Computed values

Q: What does BEEF-vdW on rev-vdW-DF2 geometries give for an ordered monolayer of the thiol C7H8S (R-SH → RS* + H*, R = benzyl, H* on a surface anion) on pristine m-HfO2(-111) (remark: not checked against measurements; a small difference, which magnifies errors; at one density or more, protons moved, so the layer isn't quite the equation's product)?
A: The incremental reaction energy per added molecule (2.29 → 4.58 nm⁻², negative if exothermic) is -0.6 eV.

Task: estimate the PBEsol + defect scattering theory result for platinum at the aluminum position (Pt_Al) in RuAl (ruthenium monoaluminide) (Pm-3m) (remark: not checked against measurements).
Answer: dilute-limit defect resistivity per at.% 6.95 μΩ cm per at.%